Simulation summary

CuPd2Te2 (Ibam) by DFT-r2SCAN -> interband imaginary permittivity ε″ at 3 eV 11, interband imaginary permittivity ε″ at 5 eV 6.3